{"formula": "LiCaBiMoO6", "sg": "Pna2_1", "xc": "HSEsol", "volume per atom [Å3/atom]": 14.9}